According to DFT-HSE06, chalcopyrite magnesium silicon diphosphide (I4̄2d, No. 122) (-3% uniaxial strain along [110]) has an average electron effective mass of 0.33 mₑ.